Calculated properties

[PET-OMat-S (machine-learned potential)] orthorhombic IrAgNiCo [Pmm2, #25], at the lattice parameters of CoNiAgCu (remark: without LO-TO splitting): maximum zone-center phonon frequency (no LO-TO splitting) = 292 cm-1